{"compound": "bare Co(0001) slab", "system": "surface Co atom (bonded to 9 Co, and to C of the adsorbate; level with the adsorbate-free surface's top heavy atom; one of 3 alike) beside reacted SiMe3Cl (split into C2H6Si (on Co), CH3 (on Co) and Cl (on Co)), coverage 1.19 per nm²", "method": "r2SCAN+rVV10", "remark": "other products may be lower", "shortest Co–Co bond [Å]": 2.42, "max. Co-Co bond distance [Å]": 2.49, "surface–adsorbate Co–C bond length [Å]": 2.16}